First-principles data

DFT (r2SCAN) run on Ba2BeO3 (Cmce) finished: E_f = -2.83 eV atom⁻¹
DFT (r2SCAN) run on NaOs2F11 (I4/mcm) finished: E_f = -2.15 eV atom⁻¹
r²SCAN+U run on CsBaTiF6 (Imma) finished: E_f = -3.73 eV atom⁻¹
DFT (r2SCAN) run on K3PO4·7H2O (P2_1) finished: E_f = -1.44 eV atom⁻¹
r²SCAN+rVV10 run on CsSmGeS4 (P2_12_12_1) finished: E_f = -1.52 eV atom⁻¹
r²SCAN+U run on CoMnCrO4 (Imma) finished: E_f = -1.91 eV atom⁻¹
DFT (r2SCAN) run on NaAg2PO4 (I-42m) finished: E_f = -1.58 eV atom⁻¹
DFT (r2SCAN) run on La8ScMg2 (C2/m) finished: E_f = 0.00 eV atom⁻¹
r²SCAN+rVV10 run on K2CuAuCl6 (I4/mmm) finished: E_f = -1.31 eV atom⁻¹
r²SCAN+U run on Ra2NpAmO6 (P-1) finished: E_f = -3.24 eV atom⁻¹
r²SCAN+rVV10 run on Rb2Ni2PtSe4 (Fmmm) finished: E_f = -0.75 eV atom⁻¹
DFT (r2SCAN) run on Pt4Ag2Au5 (P-1) finished: E_f = -0.02 eV atom⁻¹
r²SCAN+rVV10 run on Na2PdCl5 (Cmcm) finished: E_f = -1.38 eV atom⁻¹
r²SCAN+rVV10 run on Ce(HPO3)2 (P-3m1) finished: E_f = -2.27 eV atom⁻¹
DFT (r2SCAN) run on K5Ni3N3 (P-62m) finished: E_f = -0.15 eV atom⁻¹
DFT (r2SCAN) run on CaCoIrP2 (I-4m2) finished: E_f = -0.86 eV atom⁻¹
DFT (r2SCAN) run on Zn2(SeO4)(TeO3) (P2_1) finished: E_f = -1.19 eV atom⁻¹
DFT (r2SCAN) run on Cr3Ni (Cmmm) finished: E_f = 0.07 eV atom⁻¹
DFT (r2SCAN) run on Sr2MgCu2 (Immm) finished: E_f = -0.02 eV atom⁻¹
DFT (r2SCAN) run on SrYMg2 (P4/mmm) finished: E_f = -0.03 eV atom⁻¹
DFT (r2SCAN) run on Ti6RhAu (Pm-3) finished: E_f = -0.41 eV atom⁻¹
DFT (r2SCAN) run on Ag5Mg3F12 (P-62m) finished: E_f = -2.37 eV atom⁻¹
DFT (r2SCAN) run on PuB4 (P4/mbm) finished: E_f = -0.60 eV atom⁻¹
DFT (r2SCAN) run on Y10RuCd3 (P6_3/mmc) finished: E_f = -0.29 eV atom⁻¹
r²SCAN+rVV10 run on Tl2Pb3I8 (C2/m) finished: E_f = -0.69 eV atom⁻¹
DFT (r2SCAN) run on LaYPd4Sn2 (R-3m) finished: E_f = -0.86 eV atom⁻¹
DFT (r2SCAN) run on WRu6Al5 (Cmmm) finished: E_f = -0.69 eV atom⁻¹
r²SCAN+rVV10 run on CsCuSb2Cl8 (P-1) finished: E_f = -1.22 eV atom⁻¹
DFT (r2SCAN) run on Ag2ZrS3 (C2/m) finished: E_f = -0.93 eV atom⁻¹
r²SCAN+rVV10 run on CsRb2SrCl5 (Immm) finished: E_f = -2.46 eV atom⁻¹
DFT (r2SCAN) run on Cs2RhCl2F4 (I4/mmm) finished: E_f = -2.14 eV atom⁻¹
DFT (r2SCAN) run on MgCuAu2 (Fm-3m) finished: E_f = -0.34 eV atom⁻¹